Simulation summary

With r²SCAN, we obtain for monoclinic YAu6In [C2/m, no. 12] a ⟨q_Bader⟩(Y) of 1.85 e, a ⟨q_Bader⟩(Au) of -0.45 e and a ⟨q_Bader⟩(In) of 0.87 e.
With r²SCAN, we obtain for tetragonal LaRu4P4 [P4/mmm, no. 123] a ⟨q_Bader⟩(La) of 1.63 e, a ⟨q_Bader⟩(Ru) of -0.07 e and a ⟨q_Bader⟩(P) of -0.34 e.